Compound & Symmetry & Theory & net spin moment [μ_B/atom] \\
\hline
BiSc3Se2 & C2/c & DFT (r2SCAN) & 0.0 \\